At the r2SCAN level, LuOs2Si2 [I4/mmm] (remark: not checked against measurements) shows a share of the projected density of states at the Fermi level (Lu s orbitals) of 1 %, a share of the projected density of states at the Fermi level (Lu p orbitals) of 1 %, a share of the projected density of states at the Fermi level (Lu d orbitals) of 22 %, a share of the projected density of states at the Fermi level (Os s orbitals) of 3 %, a share of the projected density of states at the Fermi level (Os p orbitals) of 3 % and a share of the projected density of states at the Fermi level (Os d orbitals) of 54 %.
At the r2SCAN level, Cu2HfIn [Fm-3m, No. 225] (remark: not checked against measurements) shows a share of the projected density of states at the Fermi level (Cu s orbitals) of 5 %, a share of the projected density of states at the Fermi level (Cu p orbitals) of 5 %, a share of the projected density of states at the Fermi level (Cu d orbitals) of 14 %, a share of the projected density of states at the Fermi level (Hf s orbitals) of 6 %, a share of the projected density of states at the Fermi level (Hf p orbitals) of 1 % and a share of the projected density of states at the Fermi level (Hf d orbitals) of 55 %.